AgBiCl6Cs2 (P-3m1) was studied in HSE06, where its calculated direct gap Eg^dir equals 4.23 eV.
Within PBEsol with the coupling to phonons, LuNiPb (F-43m) is found to have a γ of 13.00 mJ/(mol K²).